DFT results

When a neutral N vacancy (V_{N}) in CaLiN in No. 131 (24-atom host supercell) is calculated with hybrid DFT (HSE06) (remark: doubtful), the M_tot per cell is 1 μ_B.

When LaScPt2Zn in I-4m2 is calculated with hybrid DFT (HSE06), the near-Fermi-level density of states (DOS, window half-width ≈ 0.2 eV) is 0.548 states/eV per atom.